crystal, case, method, remark, energy relative to the polar o-phase (Pca2_1) [meV per formula unit]
tetragonal (P42/nmc) HfO2 with La on 3.12% of the cation sites and Nb on 3.12% of the cation sites, "stress-free, one quasi-random Hf30LaNbO64 cell", GGA-PBEsol, "the same calculation in r2SCAN+rVV10 missed its lab check; the tetragonal cell is distorted, and is tetragonal only on average", 55.1
antipolar orthorhombic (Pbca) HfO2 with Ta on 12.5% of the cation sites and charge-compensating vacancies on 3.12% of the cation sites, "fully relaxed, single Hf27Ta4O64 SQS", r2SCAN+rVV10, not checked against measurements, -21.0
"La,Mo co-doped antipolar orthorhombic Pbca HfO2 with 6.25% La and 3.12% Mo on the cation sites", "fully relaxed, single Hf29La2MoO64 SQS", HSE06 on r2SCAN+rVV10 geometries, not checked against measurements, -10.1
"Y,Ti-codoped t-Hf0.5Zr0.5O2 (P42/nmc) with 12.5% Y and 6.25% Ti on the cation sublattice and 3.12% of O sites vacant for charge compensation", "fully relaxed, single Hf13Zr13Y4Ti2O62 SQS", DFT-LDA, "the same calculation in r2SCAN+rVV10 missed its lab check; the tetragonal cell is distorted, and is tetragonal only on average", -28.9
"beryllium-doped ZrO2, monoclinic P21/c polymorph, 9.38% cation-site substitution, 4.69% of O sites vacant as compensation", "fully relaxed, single Zr29Be3O61 SQS", HSE06 on r2SCAN+rVV10 geometries, not checked against measurements; a more distorted form of the stress-free polar phase is lower, -78.3
antipolar orthorhombic HfO2 (space group Pbca) in which scandium substitutes for 12.5% of the cations and fluorine for 6.25% of the anions, "fully relaxed, single Hf28Sc4O60F4 SQS", r2SCAN+rVV10, not checked against measurements, -15.6
"cerium-doped tetragonal-phase Hf0.5Zr0.5O2 (P42/nmc), doping level 3.12% of cation sites", "fully relaxed, single Zr16Hf15CeO64 SQS", HSE06 on r2SCAN+rVV10 geometries, the same calculation in r2SCAN+rVV10 missed its lab check, 47.6
"P42/nmc-phase Hf0.5Zr0.5O2 whose cation sites are 3.12% Mg and whose O sites are 1.56% vacant, the vacancies compensating the dopant", "fully relaxed, single Zr16Hf15MgO63 SQS", DFT-LDA, the same calculation in r2SCAN+rVV10 missed its lab check, 22.6
"Al,Ta co-doped antipolar orthorhombic Pbca ZrO2 with 6.25% Al and 6.25% Ta on the cation sites", "fully relaxed, single Zr28Al2Ta2O64 SQS", r2SCAN+rVV10, not checked against measurements, 7.5
"P42/nmc-phase HfO2 whose cation sites are 6.25% Co and whose O sites are 3.12% vacant, the vacancies compensating the dopant", "fully relaxed, single Hf30Co2O62 SQS", r2SCAN+rVV10, "this method missed its lab check; the tetragonal cell is distorted, and is tetragonal only on average", 16.1
"tetragonal P42/nmc phase of ZrO2 with Ca on 3.12% of the cation sublattice, 1.56% of O sites vacant for charge compensation and a further 1.56% vacant without compensation", "fully relaxed, single Zr31CaO62 SQS", DFT-LDA, the same calculation in r2SCAN+rVV10 missed its lab check, -6.4
m-phase HfO2 (P21/c) containing scandium at 6.25% and tantalum at 6.25% of all cations, "fully relaxed, single Hf28Sc2Ta2O64 SQS", r2SCAN+rVV10, not checked against measurements, -44.8